{"formula": "Au3Cd5", "sg": "I4/mcm", "case": "r2SCAN structure", "xc": "LAK + Boltzmann transport with a constant mean free path", "remark": "the same calculation in r2SCAN missed its lab check", "ordinary low-field Hall coefficient RH for B ∥ a at 295 K (negative for electrons) [×10⁻¹⁰ m³/C]": -4.58, "295 K low-field ordinary Hall coefficient (B along c, electrons negative, holes positive) [×10⁻¹⁰ m³/C]": -8.79, "orientationally averaged weak-field ordinary Hall coefficient at 295 K [×10⁻¹⁰ m³/C]": -5.99}
{"formula": "PtIn", "sg": "C2/m", "case": "r2SCAN structure, axes b < c < a", "xc": "LAK + Boltzmann transport with a constant mean free path", "remark": "the same calculation in r2SCAN missed its lab check; so anisotropic that a polycrystal's value can lie far from the mean", "orientationally averaged weak-field ordinary Hall coefficient at 295 K [×10⁻¹⁰ m³/C]": 0.050}
{"formula": "orthorhombic ZrGe2", "sg": "Cmcm", "case": "at the r2SCAN equilibrium geometry, lattice constants ordered c < a < b", "xc": "HSE06 + Boltzmann transport with a constant mean free path", "remark": "the same calculation in r2SCAN missed its lab check; so anisotropic that a polycrystal's value can lie far from the mean", "ordinary low-field Hall coefficient RH for B ∥ a at 295 K (negative for electrons) [×10⁻¹⁰ m³/C]": -31.8, "295 K ordinary Hall coeff. (low field, B along b, − for electrons, + for holes) [×10⁻¹⁰ m³/C]": -6.88, "295 K low-field ordinary Hall coefficient (B along c, electrons negative, holes positive) [×10⁻¹⁰ m³/C]": -31.8, "orientationally averaged weak-field ordinary Hall coefficient at 295 K [×10⁻¹⁰ m³/C]": -23.5}
{"formula": "PtCu3", "sg": "Pm-3m", "case": "r2SCAN structure", "xc": "LAK + Boltzmann transport with a constant relaxation time", "remark": "the same calculation in r2SCAN missed its lab check on Hall coefficients for a constant mean free path; the mean Hall coefficient's sign depends on the scattering that is assumed", "low-field Hall coefficient R0 at T = 295 K [×10⁻¹⁰ m³/C]": -0.497}
{"formula": "Y2MgCu2", "sg": "P4/mbm", "case": "r2SCAN structure", "xc": "PBEsol + Boltzmann transport with a constant mean free path", "remark": "the same calculation in r2SCAN missed its lab check; the mean Hall coefficient's sign depends on the scattering that is assumed", "ordinary low-field Hall coefficient RH for B ∥ a at 295 K (negative for electrons) [×10⁻¹⁰ m³/C]": -0.173, "295 K low-field ordinary Hall coefficient (B along c, electrons negative, holes positive) [×10⁻¹⁰ m³/C]": 0.051, "orientationally averaged weak-field ordinary Hall coefficient at 295 K [×10⁻¹⁰ m³/C]": -0.098}
{"formula": "AgCdSb", "sg": "F-43m", "case": "r2SCAN structure", "xc": "r2SCAN+SOC + Boltzmann transport with a constant relaxation time", "remark": "the same calculation in r2SCAN missed its lab check on Hall coefficients for a constant mean free path; without dispersion, so weakly bound layers or chains may lie too far apart; the mean Hall coefficient's sign depends on the scattering that is assumed", "low-field Hall coefficient R0 at T = 295 K [×10⁻¹⁰ m³/C]": -4.93}
{"formula": "orthorhombic LuSi", "sg": "Cmcm", "case": "at the r2SCAN equilibrium geometry, lattice constants ordered c < a < b", "xc": "HSE06 + Boltzmann transport with a constant mean free path", "remark": "the same calculation in r2SCAN missed its lab check; so anisotropic that a polycrystal's value can lie far from the mean", "ordinary low-field Hall coefficient RH for B ∥ a at 295 K (negative for electrons) [×10⁻¹⁰ m³/C]": 0.197, "295 K ordinary Hall coeff. (low field, B along b, − for electrons, + for holes) [×10⁻¹⁰ m³/C]": 0.471, "295 K low-field ordinary Hall coefficient (B along c, electrons negative, holes positive) [×10⁻¹⁰ m³/C]": 0.782, "orientationally averaged weak-field ordinary Hall coefficient at 295 K [×10⁻¹⁰ m³/C]": 0.483}
{"formula": "ScOsGe", "sg": "P-62m", "case": "r2SCAN structure", "xc": "LAK + Boltzmann transport with a constant relaxation time", "remark": "the same calculation in r2SCAN missed its lab check on Hall coefficients for a constant mean free path; a component's sign depends on the scattering that is assumed; may not be converged; so anisotropic that a polycrystal's value can lie far from the mean; numerically unsure, as it hardly conducts in one direction", "ordinary low-field Hall coefficient RH for B ∥ a at 295 K (negative for electrons) [×10⁻¹⁰ m³/C]": 10.5, "295 K low-field ordinary Hall coefficient (B along c, electrons negative, holes positive) [×10⁻¹⁰ m³/C]": 52.2, "orientationally averaged weak-field ordinary Hall coefficient at 295 K [×10⁻¹⁰ m³/C]": 24.4}
{"formula": "cubic Li2PdAl", "sg": "F-43m", "xc": "RPBE + Boltzmann transport with electron-phonon scattering", "remark": "the same calculation in r2SCAN missed its lab check on Hall coefficients for a constant mean free path", "low-field Hall coefficient R0 at T = 295 K [×10⁻¹⁰ m³/C]": 0.755, "phonon-limited Hall mobility μH at 295 K [cm²/Vs]": 9.5}
{"formula": "orthorhombic Ga", "sg": "Cmcm", "case": "r2SCAN-optimized geometry with lattice parameters a < c < b", "xc": "LAK + Boltzmann transport with a constant relaxation time", "remark": "the same calculation in r2SCAN missed its lab check on Hall coefficients for a constant mean free path; the lattice has imaginary phonons at 295 K in one or more functionals; the mean Hall coefficient's sign depends on the scattering that is assumed", "ordinary low-field Hall coefficient RH for B ∥ a at 295 K (negative for electrons) [×10⁻¹⁰ m³/C]": 0.077, "295 K ordinary Hall coeff. (low field, B along b, − for electrons, + for holes) [×10⁻¹⁰ m³/C]": 0.301, "295 K low-field ordinary Hall coefficient (B along c, electrons negative, holes positive) [×10⁻¹⁰ m³/C]": 0.133, "orientationally averaged weak-field ordinary Hall coefficient at 295 K [×10⁻¹⁰ m³/C]": 0.170}
{"formula": "tetragonal RhPb2", "sg": "I4/mcm", "case": "at the r2SCAN equilibrium geometry", "xc": "PBEsol + Boltzmann transport with a constant mean free path", "remark": "the same calculation in r2SCAN missed its lab check; the mean Hall coefficient's sign depends on the scattering that is assumed", "ordinary low-field Hall coefficient RH for B ∥ a at 295 K (negative for electrons) [×10⁻¹⁰ m³/C]": 0.332, "295 K low-field ordinary Hall coefficient (B along c, electrons negative, holes positive) [×10⁻¹⁰ m³/C]": -3.18, "orientationally averaged weak-field ordinary Hall coefficient at 295 K [×10⁻¹⁰ m³/C]": -0.838}
{"formula": "hexagonal Mg2Tl", "sg": "P-62m", "case": "at the r2SCAN equilibrium geometry", "xc": "r2SCAN + Boltzmann transport with a constant mean free path", "remark": "this method missed its lab check; a component's sign depends on the scattering that is assumed", "ordinary low-field Hall coefficient RH for B ∥ a at 295 K (negative for electrons) [×10⁻¹⁰ m³/C]": 2.04, "295 K low-field ordinary Hall coefficient (B along c, electrons negative, holes positive) [×10⁻¹⁰ m³/C]": -0.512, "orientationally averaged weak-field ordinary Hall coefficient at 295 K [×10⁻¹⁰ m³/C]": 1.19}
{"formula": "L12 CuAu3", "case": "at the r2SCAN equilibrium geometry", "xc": "r2SCAN+SOC + Boltzmann transport with a constant mean free path", "remark": "the same calculation in r2SCAN missed its lab check", "low-field Hall coefficient R0 at T = 295 K [×10⁻¹⁰ m³/C]": -0.744}
{"formula": "orthorhombic Y3Cu4Si4", "sg": "Immm", "case": "r2SCAN-relaxed structure, a < b < c", "xc": "PBEsol + Boltzmann transport with a constant mean free path", "remark": "the same calculation in r2SCAN missed its lab check; so anisotropic that a polycrystal's value can lie far from the mean", "ordinary low-field Hall coefficient RH for B ∥ a at 295 K (negative for electrons) [×10⁻¹⁰ m³/C]": 7.20, "295 K ordinary Hall coeff. (low field, B along b, − for electrons, + for holes) [×10⁻¹⁰ m³/C]": 4.35, "295 K low-field ordinary Hall coefficient (B along c, electrons negative, holes positive) [×10⁻¹⁰ m³/C]": 12.0, "orientationally averaged weak-field ordinary Hall coefficient at 295 K [×10⁻¹⁰ m³/C]": 7.84}
{"formula": "tetragonal RhGa3", "sg": "P42/mnm", "case": "at the r2SCAN equilibrium geometry", "xc": "HSE06 + Boltzmann transport with a constant mean free path", "remark": "the same calculation in r2SCAN missed its lab check; a component's sign depends on the scattering that is assumed", "ordinary low-field Hall coefficient RH for B ∥ a at 295 K (negative for electrons) [×10⁻¹⁰ m³/C]": 8.04, "295 K low-field ordinary Hall coefficient (B along c, electrons negative, holes positive) [×10⁻¹⁰ m³/C]": -26.2, "orientationally averaged weak-field ordinary Hall coefficient at 295 K [×10⁻¹⁰ m³/C]": -3.36}
{"formula": "orthorhombic Ca2In", "sg": "Pnma", "case": "r2SCAN-relaxed structure, b < a < c", "xc": "LAK + Boltzmann transport with a constant mean free path", "remark": "the same calculation in r2SCAN missed its lab check", "ordinary low-field Hall coefficient RH for B ∥ a at 295 K (negative for electrons) [×10⁻¹⁰ m³/C]": -2.80, "295 K ordinary Hall coeff. (low field, B along b, − for electrons, + for holes) [×10⁻¹⁰ m³/C]": -6.17, "295 K low-field ordinary Hall coefficient (B along c, electrons negative, holes positive) [×10⁻¹⁰ m³/C]": -0.697, "orientationally averaged weak-field ordinary Hall coefficient at 295 K [×10⁻¹⁰ m³/C]": -3.22}
{"formula": "lacunar spinel GaNb4S8", "case": "at the r2SCAN equilibrium geometry", "xc": "r2SCAN+SOC + Boltzmann transport with a constant mean free path", "remark": "the same calculation in r2SCAN missed its lab check", "low-field Hall coefficient R0 at T = 295 K [×10⁻¹⁰ m³/C]": -9.81}
{"formula": "L12 TaRh3", "case": "at the r2SCAN equilibrium geometry", "xc": "r2SCAN + Boltzmann transport with a constant mean free path", "remark": "this method missed its lab check; the bands' parts of the mean Hall coefficient nearly cancel, so unequal scattering could change even its sign", "low-field Hall coefficient R0 at T = 295 K [×10⁻¹⁰ m³/C]": 1.02}
{"formula": "tetragonal Y2Cu2In", "sg": "P4/mbm", "case": "at the r2SCAN equilibrium geometry", "xc": "r2SCAN+SOC + Boltzmann transport with a constant relaxation time", "remark": "the same calculation in r2SCAN missed its lab check on Hall coefficients for a constant mean free path", "ordinary low-field Hall coefficient RH for B ∥ a at 295 K (negative for electrons) [×10⁻¹⁰ m³/C]": 0.865, "295 K low-field ordinary Hall coefficient (B along c, electrons negative, holes positive) [×10⁻¹⁰ m³/C]": 2.56, "orientationally averaged weak-field ordinary Hall coefficient at 295 K [×10⁻¹⁰ m³/C]": 1.43}
{"formula": "tetragonal ZrIn2", "sg": "I41/amd", "case": "at the r2SCAN equilibrium geometry", "xc": "LAK + Boltzmann transport with a constant mean free path", "remark": "the same calculation in r2SCAN missed its lab check; a component's sign depends on the scattering that is assumed", "ordinary low-field Hall coefficient RH for B ∥ a at 295 K (negative for electrons) [×10⁻¹⁰ m³/C]": 3.33, "295 K low-field ordinary Hall coefficient (B along c, electrons negative, holes positive) [×10⁻¹⁰ m³/C]": 4.66, "orientationally averaged weak-field ordinary Hall coefficient at 295 K [×10⁻¹⁰ m³/C]": 3.78}
{"formula": "orthorhombic MgGa2", "sg": "Pbam", "case": "at the r2SCAN equilibrium geometry, lattice constants ordered c < a < b", "xc": "HSE06 + Boltzmann transport with a constant relaxation time", "remark": "the same calculation in r2SCAN missed its lab check on Hall coefficients for a constant mean free path; so anisotropic that a polycrystal's value can lie far from the mean", "ordinary low-field Hall coefficient RH for B ∥ a at 295 K (negative for electrons) [×10⁻¹⁰ m³/C]": 1.09, "295 K ordinary Hall coeff. (low field, B along b, − for electrons, + for holes) [×10⁻¹⁰ m³/C]": -0.181, "295 K low-field ordinary Hall coefficient (B along c, electrons negative, holes positive) [×10⁻¹⁰ m³/C]": 7.39, "orientationally averaged weak-field ordinary Hall coefficient at 295 K [×10⁻¹⁰ m³/C]": 2.77}
{"formula": "orthorhombic La2Zn3Ge6", "sg": "Cmcm", "case": "at the r2SCAN equilibrium geometry, lattice constants ordered c < a < b", "xc": "r2SCAN+SOC + Boltzmann transport with a constant mean free path", "remark": "the same calculation in r2SCAN missed its lab check; so anisotropic that a polycrystal's value can lie far from the mean", "ordinary low-field Hall coefficient RH for B ∥ a at 295 K (negative for electrons) [×10⁻¹⁰ m³/C]": -16.4, "295 K ordinary Hall coeff. (low field, B along b, − for electrons, + for holes) [×10⁻¹⁰ m³/C]": 11.8, "295 K low-field ordinary Hall coefficient (B along c, electrons negative, holes positive) [×10⁻¹⁰ m³/C]": -27.1, "orientationally averaged weak-field ordinary Hall coefficient at 295 K [×10⁻¹⁰ m³/C]": -10.5}
{"formula": "Y3Os", "sg": "Pnma", "case": "r2SCAN structure, axes c < a < b", "xc": "r2SCAN+SOC + Boltzmann transport with a constant relaxation time", "remark": "the same calculation in r2SCAN missed its lab check on Hall coefficients for a constant mean free path", "ordinary low-field Hall coefficient RH for B ∥ a at 295 K (negative for electrons) [×10⁻¹⁰ m³/C]": -9.88, "295 K ordinary Hall coeff. (low field, B along b, − for electrons, + for holes) [×10⁻¹⁰ m³/C]": -16.0, "295 K low-field ordinary Hall coefficient (B along c, electrons negative, holes positive) [×10⁻¹⁰ m³/C]": 0.905, "orientationally averaged weak-field ordinary Hall coefficient at 295 K [×10⁻¹⁰ m³/C]": -8.34}
{"formula": "hexagonal LaPdSb", "sg": "P63/mmc", "case": "at the r2SCAN equilibrium geometry", "xc": "r2SCAN+SOC + Boltzmann transport with a constant relaxation time", "remark": "the same calculation in r2SCAN missed its lab check on Hall coefficients for a constant mean free path; without dispersion, so weakly bound layers or chains may lie too far apart; so anisotropic that a polycrystal's value can lie far from the mean", "ordinary low-field Hall coefficient RH for B ∥ a at 295 K (negative for electrons) [×10⁻¹⁰ m³/C]": 230, "295 K low-field ordinary Hall coefficient (B along c, electrons negative, holes positive) [×10⁻¹⁰ m³/C]": 247, "orientationally averaged weak-field ordinary Hall coefficient at 295 K [×10⁻¹⁰ m³/C]": 235}